{"compound": "aluminate sodalite Al6Sr4O12Se", "method": "HSE", "calculated Eg^dir [eV]": 4.13, "density ρ [g/cm^3]": 3.22, "energy above the convex hull of competing phases [meV atom⁻¹]": -12}
{"compound": "Pt3Ni2", "space_group": "I4/mmm", "method": "r²SCAN", "maximum local moment m_max [Bohr magnetons]": 1.02, "magnetization [T]": 0.51, "spin polarization ratio at the Fermi energy (absolute value) [%]": 59, "energy gain of the FM state over the most stable alternative spin configuration [meV per magnetic atom]": 13}
{"compound": "Ir5FeTh2B2", "space_group": "P4/mbm", "method": "r²SCAN", "remark": "the magnetic order is undecided", "net magnetization [μB/atom]": 0.0}
{"compound": "Hf11N12", "space_group": "R-3m", "method": "r²SCAN", "density ρ [g/cm^3]": 13.07, "energy above the convex hull of competing phases [meV atom⁻¹]": 70, "energy of cohesion [eV per atom]": 7.44, "DOS at the Fermi level [per eV per atom]": 0.11}
{"compound": "AlRh2Fe3", "space_group": "Cmmm", "method": "r²SCAN", "formation enthalpy [eV per atom]": -0.4}
{"compound": "antiperovskite ZnNi3C", "system": "(100) slab", "method": "r²SCAN", "molecular H2 adsorption energy (DFT, r2SCAN) [eV]": -0.68}
{"compound": "rhombohedral Zn2GeO4", "system": "(21-31) slab, against: CdTe", "method": "band alignment (HSE06, as a correction to r2SCAN+rVV10)", "remark": "about 0.3 eV more on a face of like energy", "Ev(CdTe) − Ev (HSE06, lowest-energy facet) [eV]": 2.54}
{"compound": "Tc2MoB", "space_group": "Cmcm", "method": "r²SCAN", "net magnetization [μB/atom]": 0.0}
{"compound": "Cs2SiF6", "space_group": "Fm-3m", "method": "r²SCAN", "density ρ [g/cm^3]": 3.86, "energy above the convex hull of competing phases [meV atom⁻¹]": -87, "energy of cohesion [eV per atom]": 4.69}
{"compound": "Th7BiYBa23S56", "space_group": "Amm2", "method": "r2SCAN+rVV10", "mean atomic volume [Å³/atom]": 28}
{"compound": "Hf12La5BaN18", "space_group": "C2/m", "method": "r²SCAN", "bulk modulus K [GPa]": 197}
{"compound": "Ga2CuCa2P3", "space_group": "P-6m2", "method": "r²SCAN", "mean atomic volume [Å³/atom]": 20}
{"compound": "GaBi3S6", "space_group": "P21/m", "method": "r2SCAN+rVV10", "calculated Eg^dir [eV]": 1.31}
{"compound": "PbLa3Mo6O24", "space_group": "P1", "method": "r2SCANh", "calculated Eg^dir [eV]": 2.16, "calculated band gap including spin-orbit coupling [eV]": 2.14}
{"compound": "OsRuLaSi2", "space_group": "P4/nmm", "system": "(001) slab", "method": "r²SCAN", "surface energy σ [J/m²]": 1.5}
{"compound": "ordered Cs0.5Na0.5CaReO5", "space_group": "P4/nmm", "method": "r²SCAN", "density ρ [g/cm^3]": 4.46, "energy of cohesion [eV per atom]": 5.42}
{"compound": "calcium ferrite-type Sc2SrO4", "method": "r²SCAN", "formation enthalpy [eV per atom]": -3.6}
{"compound": "monoclinic ZrO2", "space_group": "P21/c", "system": "temperature: 1000", "method": "PET-MAD", "max(αa, αb, αc) − min(αa, αb, αc) for 300–1000 K (MD, universal ML potential) [×10⁻⁶ K⁻¹]": 11.2}
{"compound": "Ta2Ti2Pb4O13", "space_group": "C2221", "method": "HSE", "mean atomic volume [Å³/atom]": 14}
{"compound": "Ti2TaW2C5", "space_group": "R-3m", "method": "r²SCAN", "formation enthalpy [eV per atom]": -0.4}
{"compound": "Nd3WO9B", "space_group": "P63", "method": "r²SCAN", "mean atomic volume [Å³/atom]": 13}
{"compound": "AlMn2", "space_group": "I4/mmm", "method": "r²SCAN", "formation enthalpy [eV per atom]": -0.2}
{"compound": "InAlO3", "space_group": "Pnma", "system": "O vacancy", "method": "the study of a defect (r2SCAN+rVV10, against HSE06's band edges)", "defect formation energy E_f (EF at midgap, most favorable chemical potentials) [eV]": 0.57}
{"compound": "CdTl3Br2Cl3", "space_group": "C2/m", "system": "S atom occupying a Cl lattice site", "method": "r2SCAN+rVV10, against HSE06's band edges", "acceptor transition level of the dopant relative to the valence-band maximum [eV]": 0.38, "deepest defect level measured from the nearest band edge [eV]": 0.38}